Calculated properties

Rh(111) on Ca-ended CaSnO3(010) (orthorhombic perovskite structure)
functional: r2SCAN+rVV10 with HSE06 band edges
electron barrier: 0.810 eV